First-principles data

At the HSE06 level, Cr2Se2ICl (space group Pmm2) shows a calculated band-gap energy of 0.93 eV.